{"compound": "AgRhF4", "space_group": "P21/c", "system": "Co substituting for Rh, 1 in 4", "method": "hybrid DFT (HSE06)", "calculated gap between filled and empty levels [eV]": 1.787, "net spin moment of the cell [μB]": 4, "largest spin moment on one atom [μB]": 3.238}
{"compound": "Pt3RhSb8", "space_group": "R-3, rhombohedral", "system": "(0001)-oriented surface, 7.4 Å film", "method": "DFT (r2SCAN)", "work function [eV]": 4.61}
{"compound": "InY3Mg2", "space_group": "P-3m1, trigonal", "system": "(11-20)-oriented surface, 10.6 Å film", "method": "r2SCAN+SOC", "surface energy [J/m2]": 1.07}
{"compound": "Bi6In12Ag", "space_group": "R-3, rhombohedral", "method": "DFT-PBEsol", "lowest optical phonon at the zone centre (negative if imaginary) [cm⁻¹]": 11.52}
{"compound": "Ir2Co", "space_group": "I4/mmm", "system": "(101) surface, 10.3 Å film", "method": "DFT (r2SCAN)", "net magnetic moment [μB/atom]": 0.78}
{"compound": "SrAs2SeS3", "space_group": "P1, triclinic", "method": "DFT-PBEsol", "shear modulus (Hill average) [GPa]": 7.24, "Young's modulus (Hill average) [GPa]": 19.41, "highest zone-centre vibration of the computed cell [cm⁻¹]": 398.0, "energy of mixing from SrAs2S4 and SrAs2Se4 in the P1 structure [meV/atom]": 0.309, "Poisson's ratio (Hill average)": 0.341, "longitudinal speed of sound in a polycrystal [km/s]": 2.844}
{"compound": "Hf4PtSe6Te4", "space_group": "P3m1", "method": "r2SCAN+D3(BJ)", "formation energy [eV/atom]": -1.14}
{"compound": "BiPdCa", "system": "(110) film, about 7 Å thick, with Sr for the outermost Ca", "method": "DFT (r2SCAN)", "work function [eV]": 3.18}
{"compound": "TaFeMg2O6", "space_group": "R3, rhombohedral", "system": "chlorine-on-oxygen substitution (Cl_O) (site 1 of 2), 2.38% Cl", "method": "r2SCAN+rVV10", "remark": "not the ground state", "net spin moment of the cell [μB]": 34, "largest spin moment on one atom [μB]": 3.977}
{"compound": "AgFeZr4", "space_group": "P4/mcc, tetragonal", "system": "(101)-oriented surface, 8.4 Å film", "method": "DFT (r2SCAN)", "calculated band gap [eV]": 0.00}
{"compound": "WTa4", "space_group": "I4/m, tetragonal", "method": "PET-OMat-S (machine-learned potential)", "volume [Å³/atom]": 17.8}
{"compound": "SnHfGe2O8", "space_group": "Imm2, orthorhombic", "system": "(010)-oriented surface, 9.9 Å film", "method": "hybrid DFT (HSE06)", "mean distance to the nearest neighbour [Å]": 1.859, "distance between the film's outermost nuclei [Å]": 9.364, "shortest distance between two atoms [Å]": 1.743}